First-principles data

LAK on r²SCAN geometries gives an O atom (bonded to 2 In and 1 Ga; 2.60 Å from the defect) at an O vacancy holding one H (charge -1; as H on metal; the missing O was bonded to 2 In and 2 Ga; nearest metals Ga at 1.8 Å, Ga at 2.3 Å, In at 2.5 Å, Zn at 3.4 Å and In at 3.5 Å) in a-InGaZnO4 cooled at a rate of 270 × 10¹² K/s (remark: such values missed their lab check; a learned potential made the glass; the structure isn't a minimum in HSE06; it may ionize in a larger cell; metals trap two of the electrons, and in HSE06 such forms are almost never as stable as charge +1; includes a lasting rearrangement of the glass) a C_Q(¹⁷O) of 4.02 MHz.